{"compound": "Cs2BeMn2Se4", "space_group": "P42/nnm, #134", "system": "element: Mn", "method": "r2SCAN+U+V (U and V by linear response)", "E_g (r2SCAN+U+V) [eV]": 3.17}